Simulation summary

4H-SiC in P63mc, N on C's site next to a vacancy of C, on the hexagonal site of C and the quasi-cubic site of C, net spin 0 μB at charge +3 and 1 μB at charge +2, in a metastable form at charge +2 by r2SCAN + one-dimensional multiphonon theory with HSE06 coupling (remark: the pair isn't bound at some charges; the repulsion is overstated; such values missed their lab check badly, and real capture can be far faster) -> hole capture cross section by direct multiphonon emission at 300 K for the defect in charge state +2 4.3e-20 cm²
zinc blende Si0.5Ge0.5 in F-43m, cubic, vacancy–O defect pair (V_Ge–O_i), an ordered alloy, net spin 1 μB at charge -1 and 0 μB at charge -2 by HSE06 + one-dimensional multiphonon theory (remark: the same atoms are lower as another defect; such values missed their lab check badly, and real capture can be far faster) -> direct multiphonon electron capture cross-section at 300 K, charge state -1 1.7e-16 cm², direct multiphonon electron capture cross-section at 150 K, charge state -1 4.8e-17 cm², direct multiphonon electron capture cross-section at 450 K, charge state -1 2.5e-16 cm², Cn (300 K, direct multiphonon capture, defect charge q = -1 before capture) 3.4e-09 cm³/s, local Arrhenius activation energy of the electron-capture cross-section σn at about 300 K, trap charge -1 before capture 0.03 eV
monoclinic HfO2 in P21/c, monoclinic, Nb–Si defect pair (Nb_Hf–Si_Hf), net spin 1 μB at charge -2 and 2 μB at charge -3 by DD-r2SCAN + one-dimensional multiphonon theory with HSE06 coupling (remark: may be a broken-symmetry spin state; the pair isn't bound at some charges; such values missed their lab check badly, and real capture can be far faster) -> direct multiphonon electron capture cross-section at 300 K, charge state -2 1.4e-18 cm²
beta-Si3N4 in P63/m, C on Si's site next to Ti on Si's site, net spin 1 μB at charge -1 and 0 μB at charge -2, in a metastable form at charge -2 by DD-r2SCAN + one-dimensional multiphonon theory with HSE06 coupling (remark: it has rearranged away from the named sites; a lower electronic state was found; one vibration describes it poorly; from an extrapolated curve; such values missed their lab check badly, and real capture can be far faster) -> direct multiphonon electron capture cross-section at 300 K, charge state -1 1.1e-17 cm²
InGaZnO4 in P2/m, monoclinic, W–vacancy defect pair (W_In–V_Zn), with its cations ordered, on the In site with 6 O neighbours at a mean 2.19 Å, net spin 1 μB at charge +2 and 0 μB at charge +1 by DD-r2SCAN + one-dimensional multiphonon theory with HSE06 coupling (remark: the carrier changes its orbital on the way; other routes probably dominate; such values missed their lab check badly, and real capture can be far faster) -> direct multiphonon electron capture cross-section at 300 K, charge state +2 1e-21 cm²
m-ZrO2, Zr-site Pd, net spin 2 μB at charge +2 and 1 μB at charge +1, in a metastable form at charge +2 by HSE06 + one-dimensional multiphonon theory (remark: the same atoms are lower as another defect; the host also self-traps holes; such values missed their lab check badly, and real capture can be far faster) -> hole capture cross section by direct multiphonon emission at 300 K for the defect in charge state +1 3.3e-18 cm², hole capture cross section by direct multiphonon emission at 150 K for the defect in charge state +1 9.1e-20 cm², hole capture cross section by direct multiphonon emission at 450 K for the defect in charge state +1 2e-17 cm², hole capture coefficient Cp at 300 K by direct multiphonon capture, initial charge state +1 2.1e-11 cm³/s, Ea of the hole-capture cross-section σp(T) around 300 K (initial charge state q = +1) 0.13 eV
rock salt MgO, Mg-site Nb, net spin 1 μB at charge +2 and 2 μB at charge +1 by HSE06 + one-dimensional multiphonon theory (remark: the carrier changes its orbital on the way; from an extrapolated curve; other routes probably dominate; such values missed their lab check badly, and real capture can be far faster) -> direct multiphonon electron capture cross-section at 300 K, charge state +2 1.9e-22 cm², direct multiphonon electron capture cross-section at 150 K, charge state +2 2.5e-22 cm², direct multiphonon electron capture cross-section at 450 K, charge state +2 2.8e-22 cm², Cn (300 K, direct multiphonon capture, defect charge q = +2 before capture) 3.7e-15 cm³/s, local Arrhenius activation energy of the electron-capture cross-section σn at about 300 K, trap charge +2 before capture 0.01 eV
B4 ZnO, Zn-site Tc, net spin 3 μB at charge +2 and 4 μB at charge +1, in a metastable form at charge +2 by HISS + one-dimensional multiphonon theory with HSE06 coupling (remark: the carrier changes its orbital on the way; from an extrapolated curve; such values missed their lab check badly, and real capture can be far faster) -> hole capture cross section by direct multiphonon emission at 300 K for the defect in charge state +1 3.1e-20 cm²
wurtzite GaN, Li–Zn defect pair (Li_Ga–Zn_Ga), net spin 1 μB at charge 0 and 2 μB at charge -1, in a metastable form at charge -1 by HSE06 + one-dimensional multiphonon theory (remark: such values missed their lab check badly, and real capture can be far faster) -> direct multiphonon electron capture cross-section at 300 K, charge state 0 2.1e-15 cm², direct multiphonon electron capture cross-section at 150 K, charge state 0 4.2e-16 cm², direct multiphonon electron capture cross-section at 450 K, charge state 0 4.1e-15 cm², Cn (300 K, direct multiphonon capture, defect charge q = 0 before capture) 5.6e-08 cm³/s, local Arrhenius activation energy of the electron-capture cross-section σn at about 300 K, trap charge 0 before capture 0.05 eV
ordered Hf0.5Zr0.5O2 in Pc, monoclinic, vacancy–vacancy defect pair (V_O–V_O), on the O site with 2 Hf + 2 Zr neighbours at a mean 2.19 Å and the O site with 2 Hf + 2 Zr neighbours at a mean 2.19 Å, net spin 0 μB at charge 0 and 1 μB at charge -1, in a metastable form at charge 0 by r2SCAN + one-dimensional multiphonon theory with HSE06 coupling (remark: one charge is never the lowest (negative U); from an extrapolated curve; such values missed their lab check badly, and real capture can be far faster) -> direct multiphonon electron capture cross-section at 300 K, charge state 0 2.4e-15 cm²
diamond cubic Si, substitutional Au paired with a vanadium interstitial defect, net spin 1 μB at charge +1 and 2 μB at charge 0 by HISS + one-dimensional multiphonon theory with HSE06 coupling (remark: may be a broken-symmetry spin state; the carrier changes its orbital on the way; from an extrapolated curve; other routes probably dominate; such values missed their lab check badly, and real capture can be far faster) -> hole capture cross section by direct multiphonon emission at 300 K for the defect in charge state 0 9.4e-17 cm²
wurtzite AlN, Ge–vacancy defect pair (Ge_Al–V_N), net spin 1 μB at charge -1 and 0 μB at charge -2, in a metastable form at charge -2 by HISS + one-dimensional multiphonon theory with HSE06 coupling (remark: one charge is never the lowest (negative U); a lower electronic state was found; other routes probably dominate; depends on where the coupling is taken; such values missed their lab check badly, and real capture can be far faster) -> direct multiphonon electron capture cross-section at 300 K, charge state -1 1.1e-18 cm²
zinc blende ZnS in F-43m, cubic, Zn-site Cr, net spin 4 μB at charge 0 and 5 μB at charge -1 by DD-r2SCAN + one-dimensional multiphonon theory with HSE06 coupling (remark: the carrier changes its orbital on the way; other routes probably dominate; such values missed their lab check badly, and real capture can be far faster) -> direct multiphonon electron capture cross-section at 300 K, charge state 0 2.7e-23 cm²
corundum (Al2O3), O-site F, net spin 1 μB at charge 0 and 0 μB at charge -1 by HISS + one-dimensional multiphonon theory with HSE06 coupling (remark: one charge is never the lowest (negative U); it has rearranged away from the named sites; one vibration describes it poorly; such values missed their lab check badly, and real capture can be far faster) -> direct multiphonon electron capture cross-section at 300 K, charge state 0 3e-14 cm²
rutile TiO2 in P42/mnm, Re on Ti's site, net spin 1 μB at charge +2 and 2 μB at charge +1, in a metastable form at charge +1 by HISS + one-dimensional multiphonon theory with HSE06 coupling (remark: depends on the cell's size; the host also self-traps holes; from an extrapolated curve; depends on where the coupling is taken; such values missed their lab check badly, and real capture can be far faster) -> hole capture cross section by direct multiphonon emission at 300 K for the defect in charge state +1 4.9e-20 cm²
zinc blende GaAs, Ga-site Ta, net spin 1 μB at charge +1 and 2 μB at charge 0 by HSE06 + one-dimensional multiphonon theory (remark: from an extrapolated curve; other routes probably dominate; such values missed their lab check badly, and real capture can be far faster) -> hole capture cross section by direct multiphonon emission at 300 K for the defect in charge state 0 1e-23 cm², hole capture cross section by direct multiphonon emission at 450 K for the defect in charge state 0 2e-22 cm², hole capture coefficient Cp at 300 K by direct multiphonon capture, initial charge state 0 1.6e-16 cm³/s, Ea of the hole-capture cross-section σp(T) around 300 K (initial charge state q = 0) 0.19 eV
cubic Y2O3 in Ia-3, Zn on Y's site, on the Y site with 6 O neighbours at a mean 2.28 Å, net spin 1 μB at charge 0 and 0 μB at charge -1 by HSE06 + one-dimensional multiphonon theory (remark: the same atoms are lower as another defect; the carrier changes its orbital on the way; the host also self-traps holes; from an extrapolated curve; near or past the s-wave limit, so it only shows fast capture; such values missed their lab check badly, and real capture can be far faster) -> hole capture cross section by direct multiphonon emission at 300 K for the defect in charge state -1 3.4e-14 cm², hole capture cross section by direct multiphonon emission at 150 K for the defect in charge state -1 7.6e-14 cm², hole capture cross section by direct multiphonon emission at 450 K for the defect in charge state -1 2e-14 cm², hole capture coefficient Cp at 300 K by direct multiphonon capture, initial charge state -1 2.3e-07 cm³/s, Ea of the hole-capture cross-section σp(T) around 300 K (initial charge state q = -1) -0.03 eV
rutile GeO2, Ge-site Ta, net spin 0 μB at charge +1 and 1 μB at charge 0 by DD-r2SCAN + one-dimensional multiphonon theory with HSE06 coupling (remark: other routes probably dominate; such values missed their lab check badly, and real capture can be far faster) -> direct multiphonon electron capture cross-section at 300 K, charge state +1 4.3e-14 cm²
c-In2O3, Zn–vacancy defect pair (Zn_In–V_In), on the In site with 6 O neighbours at a mean 2.18 Å and the In site with 6 O neighbours at a mean 2.19 Å, net spin 3 μB at charge +1 and 2 μB at charge 0 by HISS + one-dimensional multiphonon theory with HSE06 coupling (remark: the same atoms are lower as another defect; the spin is unsure; the host also self-traps holes; from an extrapolated curve; near or past the s-wave limit, so it only shows fast capture; such values missed their lab check badly, and real capture can be far faster) -> hole capture cross section by direct multiphonon emission at 300 K for the defect in charge state 0 1.2e-14 cm²
α-quartz SiO2 in P3221, P on Si's site next to interstitial H, net spin 1 μB at charge +1 and 0 μB at charge 0, in a metastable form at charge 0 by HSE06 + one-dimensional multiphonon theory (remark: it has rearranged away from the named sites; one charge is never the lowest (negative U); one vibration describes it poorly; depends on where the coupling is taken; such values missed their lab check badly, and real capture can be far faster) -> hole capture cross section by direct multiphonon emission at 300 K for the defect in charge state 0 7.2e-18 cm², hole capture cross section by direct multiphonon emission at 150 K for the defect in charge state 0 9.2e-18 cm², hole capture cross section by direct multiphonon emission at 450 K for the defect in charge state 0 7.6e-18 cm², hole capture coefficient Cp at 300 K by direct multiphonon capture, initial charge state 0 4.1e-11 cm³/s, Ea of the hole-capture cross-section σp(T) around 300 K (initial charge state q = 0) 0.00 eV
rutile SnO2, Sn-site Cd, net spin 3 μB at charge +1 and 2 μB at charge 0, in a metastable form at charge 0 by HSE06 + one-dimensional multiphonon theory (remark: from an extrapolated curve; other routes probably dominate; such values missed their lab check badly, and real capture can be far faster) -> direct multiphonon electron capture cross-section at 300 K, charge state +1 9.5e-24 cm², direct multiphonon electron capture cross-section at 150 K, charge state +1 2.3e-24 cm², direct multiphonon electron capture cross-section at 450 K, charge state +1 7.6e-23 cm², Cn (300 K, direct multiphonon capture, defect charge q = +1 before capture) 2.3e-16 cm³/s, local Arrhenius activation energy of the electron-capture cross-section σn at about 300 K, trap charge +1 before capture 0.10 eV
zircon-type HfSiO4, Hf-site Mn, net spin 3 μB at charge 0 and 4 μB at charge -1 by HSE06 + one-dimensional multiphonon theory (remark: from an extrapolated curve; other routes probably dominate; such values missed their lab check badly, and real capture can be far faster) -> hole capture cross section by direct multiphonon emission at 300 K for the defect in charge state -1 5.9e-19 cm², hole capture cross section by direct multiphonon emission at 150 K for the defect in charge state -1 1.2e-18 cm², hole capture cross section by direct multiphonon emission at 450 K for the defect in charge state -1 3.6e-19 cm², hole capture coefficient Cp at 300 K by direct multiphonon capture, initial charge state -1 3.6e-12 cm³/s, Ea of the hole-capture cross-section σp(T) around 300 K (initial charge state q = -1) -0.03 eV
Si2N2O in Cmc21, orthorhombic, Si-site Sb, net spin 1 μB at charge -2 and 0 μB at charge -3, in a metastable form at charge -2 by r2SCAN + one-dimensional multiphonon theory with HSE06 coupling (remark: one charge is never the lowest (negative U); the same atoms are lower as another defect; the repulsion is overstated; such values missed their lab check badly, and real capture can be far faster) -> direct multiphonon electron capture cross-section at 300 K, charge state -2 6.2e-21 cm²
beta-Ga2O3, Zr–vacancy defect pair (Zr_Ga–V_Ga), on the Ga site with 4 O neighbours at a mean 1.84 Å and the Ga site with 6 O neighbours at a mean 2.00 Å, net spin 1 μB at charge -1 and 0 μB at charge -2, in a metastable form at charge -1 and -2 by DD-r2SCAN + one-dimensional multiphonon theory with HSE06 coupling (remark: one charge is never the lowest (negative U); the host also self-traps holes; from an extrapolated curve; other routes probably dominate; such values missed their lab check badly, and real capture can be far faster) -> hole capture cross section by direct multiphonon emission at 300 K for the defect in charge state -2 5.1e-19 cm²